[HSE06] hexagonal lanthanum oxide, Vac_O–F_O, charge -2, spin 3/2, on the O site with 6 La at a mean 2.73 Å and the O site with 4 La at a mean 2.39 Å, about Cs symmetry, nucleus: La with 5 O at 2.35 to 3.02 Å and 1 F at 2.91 Å, with the most spin, mean of 2 alike (remark: hardly checked against measurements for such a metal; the ground state is unsure; the orbital term is left out, and may be large; the isotropic part lacks core polarization): ¹³⁹La isotropic hyperfine coupling constant = 46.5 MHz, axial component T of the ¹³⁹La A-tensor (A∥ = a_iso + 2T) = 2.78 MHz